First-principles data

1. Ge dangling bond (backed by two O and one Ge) with Sb in place of the Ge near the interface of GeO2 on Ge(001) (model 2), 1.2 Å into the a-GeO2 from interface 1: r²SCAN (remark: one site in one model; shallow levels aren't counted) stable charge across the gap of Ge 0.00 e
2. monoclinic HfO2 in P21/c, point defect Ni_i, spin-polarized, total moment 0 μB at charge state 0 and 1 μB at charge state -1: r²SCAN (remark: one charge is never the lowest (negative U); one charge would lose its carrier to a band; such energies were too low in their lab check) vertical photoionization energy (electron release from charge -1) 1.02 eV
3. non-crystalline In–Ga–Zn oxide with [In]:[Ga]:[Zn] = 1:1:2, O atom (bonded to 2 In, 1 Ga and 1 Zn; 2.93 Å from the defect) at an O vacancy (charge +2; the missing O was bonded to 2 In and 2 Zn; nearest metals Zn at 2.3 Å, In at 2.3 Å, In at 2.3 Å, Zn at 2.8 Å and Zn at 3.2 Å): r²SCAN (remark: not checked against measurements; a learned potential made the glass; without the cell's charged background, about 0.2 eV higher per unit of positive charge; with the core hole its sign may differ) initial-state O 1s binding-energy shift (relative to its element's mean in the defect-free film) 0.51 eV, initial-state O 1s binding-energy shift (relative to the same atom without the defect) 0.53 eV
4. β-Si3N4 in P63/m, Pd on Si's site, charge -1, spin 3/2, about Cs symmetry, nucleus: Si with 4 N at 1.68 to 1.75 Å, 2.96 Å from the atom with the most spin: HSE (remark: the ground state is unsure; the isotropic part lacks core polarization) isotropic ²⁹Si hyperfine coupling a 2.19 MHz, axial ²⁹Si hyperfine coupling b (A∥ = a + 2b) 0.40 MHz
5. amorphous In-Ga-Zn oxide (In:Ga:Zn = 2:1:3), O atom (neighbours In at 2.03 Å (which has 6 O), In at 2.08 Å (5 O), In at 2.08 Å (6 O)), defect-free, quenched sample 4, 1 eV broadening, energy scale calibrated to ZnO's measured peak: LAK with a full core hole on r2SCAN geometries (remark: not checked against measurements; a learned potential made the glass) peak cross-section of the O K-edge absorption (1st of 2 peaks) 1.05 Mb, peak cross-section of the O K-edge absorption (2nd of 2 peaks) 0.77 Mb
6. 3C-SiC in F-43m, P on Si's site next to a vacancy of Si, 3C polytype, charge -1, Cs symmetry, local vibrational mode: the highest of 3, mainly a stretch of C-P: RPBE at r2SCAN's lattice (remark: may lie within the host's longitudinal optical band) harmonic wavenumber 975 cm-1
7. AlN in P63mc, ordered alloy with B on 1 of 2 Al sites, wurtzite structure, neutral AlBN2 cell of symmetry Cm, B fills whole (0001) planes, in shear on (10-10) along [-12-10], other stresses relaxed: GGA-PBEsol (remark: not checked against measurements; the cell distorts with no load, and only one orientation of that was followed; B has broken a bond, so the cell is no longer wurtzite; earlier instabilities weren't tested) ideal shear strength (first peak of the true stress) 6.19 GPa, engineering shear strain at the peak stress 14 %, change in the ideal shear strength from the pure host's -63.1 %
8. Hf-site In near the a-HfO2/a-In2O3 interface, at a depth of 5.4 Å in amorphous HfO2 from interface 1, 7-fold coordinated by O: HSE (remark: one site in one model; this method missed its lab check) isotropic O-17 hyperfine coupling of the atom with the most spin (charge state 0) -54.4 MHz
9. Si, point defect Be_Si, charge -1, spin 1/2, about Cs symmetry, nucleus: Si with 4 Si at 2.36 to 2.37 Å, 3.91 Å from the atom with the most spin, mean of 2 alike: HSE (remark: probably depends on the cell's size) net spin on the atom (in its Voronoi cell) 0.028 electrons, net s spin on the atom (in its PAW sphere) 0.001 electrons, net p spin on the atom (in its PAW sphere) 0.013 electrons, net d spin on the atom (in its PAW sphere) 0.001 electrons
10. C on Si's site near the interface of nitrided SiO2 on the polar faces of 4H-SiC, 1.1 Å into the 4H-SiC from interface 2, the C face, (000-1), of 4H-SiC against nitrided SiO2, at a site bonded to 2 C + 2 N: HSE (remark: one site in one model; includes a wider rearrangement of the stack; its rebonding leaves an atom further out short of a bond; not converged with the cell's size; this method missed its lab check) vertical level above valence band of 4H-SiC (charge +1 to +2) 0.13 eV, relaxation energy after the vertical transition (charge +1 to +2) 0.74 eV, mass-weighted displacement ΔQ between the charge states (+2/+1) 1.7 amu^½ Å
11. La(H2PO4)2(H2O)7⁺ (aq), tricapped trigonal prismatic, singlet, ligand bound by 2 phosphoryl O, protonated at phosphoryl O ×4; ligand, in any protonation state: phosphate: B3LYP-D4/C-PCM with no outer waters highest harmonic wavenumber 3841 cm-1
12. Al2Au in Fm-3m, Rh diffusing by the vacancy mechanism, occupying the Al lattice site, associated with a missing Al atom: r²SCAN (remark: not checked against measurements; activation energies built on it missed their lab check) migration barrier (in all three dimensions) 2.12 eV, top of the highest hop in which the guest moves (above the lowest guest-vacancy pair) 2.12 eV
13. bare Ru(0001), band of the Si-F stretch of F bonded to Si (mixed with the Si-F stretch of F bonded to Ru and Si; the lower in wavenumber of 2 such; one mode per cell) at the reacting site before the step F* + SiF3* → SiF4 (earlier: SiF4 dissociates at its bond to F), 1.0 nm² cell: GGA-PBEsol (remark: such values missed their lab check in r2SCAN+rVV10) harmonic wavenumber 732 cm-1
14. CaF2 in Fm-3m, O_F–O_F, minimum-energy configuration at every charge state: DD-r2SCAN (remark: not checked against measurements) transition level above valence band (+2/+1) 4.48 eV, pressure coefficient of the transition level's height above the valence band (+2/+1) -50 meV/GPa, pressure coefficient of the transition level's depth below the conduction band (+2/+1) 121 meV/GPa
15. zircon-type HfSiO4, point defect Ge_Hf, spin-polarized, total moment 0 μB at charge state 0 and 1 μB at charge state -1: DD-r2SCAN (remark: one charge is never the lowest (negative U); such values missed their lab check) relaxation energy (charge 0, from the geometry of charge -1) 1.63 eV, Huang Rhys factor (charge 0, from the geometry of charge -1) 43, effective phonon energy (charge 0, along the 0/-1 configuration coordinate) 33 meV, relaxation energy (charge -1, from the geometry of charge 0) 1.94 eV, Huang Rhys factor (charge -1, from the geometry of charge 0) 54, effective phonon energy (charge -1, along the 0/-1 configuration coordinate) 32 meV
16. interstitial H in amorphous In-Sn oxide (In:Sn = 9:1), 153-atom sample no. 2: DD-PBE0 + transition-state theory with r2SCAN prefactors (remark: a learned potential made the glass; the activation energy is too high, to judge by measurements on In-Ga-Zn oxides) log10 of the defect's diffusivity in cm²/s (charge +1, at 100 °C) -15.9, log10 of the defect's diffusivity in cm²/s (charge +1, at 200 °C) -12.9, log10 of the defect's diffusivity in cm²/s (charge +1, at 300 °C) -10.9, log10 of the defect's diffusivity in cm²/s (charge +1, at 400 °C) -9.6
17. self-trapped holes (a peroxide at charge +2) in amorphous In-Ga-Zn oxide (In:Ga:Zn = 1:1:4): HSE06 (relaxed in HSE06) (remark: a learned potential made the glass; not checked against measurements, and a related check on crystals missed) standard deviation over sites at the top of the valence band of the transition level (+2/+1) 0.38 eV
18. rutile TiO2 in P42/mnm, point defect Hg_Ti, charge -2, atom: Ti with 6 O at 1.86 to 2.00 Å, 3.0 Å from the defect: PBEsol ΔSCF on r2SCAN geometries (remark: such values missed their lab check, which had only other elements) core-level Ti 2p binding-energy shift (relative to the perfect crystal) -0.34 eV
19. reaction Ir(EtCp)(cod)* → Ir(cod)* + (EtCp)* on Ir(211) precovered with 5.5 H per nm², 1.82 nm² cell, cod: 1,5-cyclooctadiene: rev-vdW-DF2 (remark: the barrier may be far too high, as the path may not begin at the reactant's lowest pose; DFT didn't follow the whole path) Ir-C distance in the transition state (breaking bond) 2.25 Å, magnitude of the transition state's imaginary frequency (rigid slab) 52 cm-1, net Bader charge on the adsorbate in the transition state 0.32 e, zero-point correction to the forward barrier -0.01 eV
20. Al in Fm-3m, randomly distributed Rh_Al substitutional defects, 2.9 defects per 100 lattice sites: GGA-PBEsol density of states at the Fermi level 0.39 states/(eV atom)
21. ZnTe in F-43m, under (111)[-1-12] shear, all other stress components relaxed: r²SCAN true shear stress (at 21% shear strain) 5.00 GPa, true shear stress (at 24.5% shear strain) 5.74 GPa, true shear stress (at 28% shear strain) 6.34 GPa, true shear stress (at 31.5% shear strain) 6.63 GPa, true shear stress (at 33.2% shear strain) 6.60 GPa, true shear stress (at 35% shear strain) 6.20 GPa
22. wurtzite BeO, point defect Fe_i: HSE (remark: a lower state may be missing; a further charge may be stable; the guest may have taken a host atom's site; this method missed its lab check) highest stable charge 3 e
23. non-polar orthorhombic (Pbcn) HfO2 with Al on 3.12% of the cation sites and H on 1.56% of the anion sites, stress-free, one quasi-random Hf31AlO63H cell: r2SCAN+rVV10 volume per cation site 36.16 Å³
24. TaN in P-6m2, sulfur trapped by the nitrogen vacancy, S coordination: 6 Ta + 8 N: r²SCAN vibrational energy ħω of S in the fixed host (lowest of three modes) 61 meV, vibrational energy ħω of S in the fixed host (middle of three modes) 61 meV, vibrational energy ħω of S in the fixed host (highest of three modes) 64 meV